First-principles data

Q: What does HSE06 ΔSCF on r2SCAN+rVV10 geometries give for a surface Hf atom (bonded to 6 O, and to O of the adsorbate; 1.1 Å below the adsorbate-free surface's top heavy atom; one of 2 alike) beside intact adsorbed CO2 on hydroxylated monoclinic HfO2(001), with 7.6 bridging OH per nm² (coverage 0.95 per nm²) (remark: its lab check passed, but had no case like this; a bond of the surface opens; less sure for a transition metal in a compound)?
A: The XPS chemical shift of Hf 4f7/2 from the substrate component is 0.24 eV.